Calculated properties

Task: estimate the r²SCAN result for the (001) surface of RhGe [Pnma] (9.7 Å film).
Answer: work function 4.60 eV

Task: estimate the r²SCAN result for a (0001)-oriented film of cobalt (approximately 14 Å thick, with Ag on the outermost Co sites).
Answer: work function 4.82 eV